DFT results

| Crystal | Symmetry | System | Method | Remark | Result |
|---|---|---|---|---|---|
| Ta3W | Immm | Cl_i defect | r2SCAN | sensitive to the k-mesh | binding energy (BE) of one additional Cl atom -2.56 eV |
| Cu2MgSnTe4 | I-42m | - | derived from HSE06, and from the study of doping limits (r2SCAN, against HSE06's band edges) | - | width of the Fermi-level window between the doping limits 0.45 eV |
| DyTl | Pm-3m | (321) face | r2SCAN | - | WF 3.5 eV |
| Sr2Hf3O8 | C2/m | - | r2SCAN | - | cell volume per atom 15 A^3/atom |
| Li2CdCl4 | Imma | - | r2SCAN | - | net magnetization 0.0 μB per atom |
| BaMg2O3 | P-3m1 | (10-10) face | r2SCAN | perhaps lowered by a distortion | γ_surf 0.2 J/m2 |
| NiS3Sb | C2/m | - | r2SCAN | - | bulk modulus B 39 GPa |
| 3R-molybdenum diselenide | - | Hf_Mo defect | the study of a defect (r2SCAN+rVV10, against HSE06's band edges) | - | defect formation energy E_f (E_F at midgap, most favorable chemical potentials) 1.15 eV; formation energy of the defect on its preferred site (Fermi level at midgap, most favourable chemical potentials) 1.15 eV |
| CuGd2NaS4 | Cmcm | - | HSE06 | - | computed E_g 1.9 eV |
| Fe4O16Rh3SiZn4 | P-1 | - | HSE06 | - | computed E_g 1.1 eV |
| K2PdS2 | Immm | - | r2SCAN+rVV10 | - | formation enthalpy -1.1 eV/atom |
| La2AgN | Cmcm | (151) surface | r2SCAN | - | WF 2.5 eV |
| AlInLi2Te4 | I-4 | - | r2SCAN+rVV10 | - | ρ_calc 4.43 g/cm^3; signed distance to the hull of all other phases (positive above) -1 meV per atom; cohesive energy E_c 3.23 eV/atom |
| AlN2Sc | Pna21 | - | HSE06 | - | cell volume per atom 12 A^3/atom |
| CCd2NNi6 | P4/mmm | - | r2SCAN | - | cell volume per atom 11 A^3/atom |
| Br9CsK2Sb2 | P-3m1 | - | r2SCAN+rVV10 | - | formation enthalpy -1.3 eV/atom |
| A15 AlMo3 | Pm-3n | (100) face | r2SCAN | - | WF 4.3 eV |
| AgCa2F8La | I4/mmm | - | r2SCAN | - | cell volume per atom 15 A^3/atom |
| Li3MgAg6 | P21/m | - | r2SCAN | - | cell volume per atom 16 A^3/atom |
| Al15SbSe8Si8 | C2 | temperature: 300, carriers: holes, doping: 19 | r2SCAN | - | best-to-worst-axis S²σ ratio at room temperature from AMSET, at the hole concentration that maximises the best-axis S²σ 2.6; maximum p-type thermoelectric figure of merit at room temperature (assumed κ_L) 0.26; deformation potential constant for holes 1.4 eV; high-frequency dielectric constant used as input to AMSET 9.8; static relative permittivity supplied to AMSET 13.1 |
| B3 beryllium sulfide | - | N_S defect | r2SCAN, against HSE06's band edges | - | acceptor ionisation energy (E_A − E_V) 0.33 eV; depth of the defect's deepest level from the nearer band edge 0.33 eV |
| Ag2AlGaTe4 | I-4 | - | HSE06 | - | computed E_g 1.6 eV |
| F48Pb7Rb24Sb | P1 | - | HSE06 | - | computed E_g 1.4 eV |
| Ba4Mn3O10 | Cmce | - | HSE06 | - | computed E_g 3.7 eV |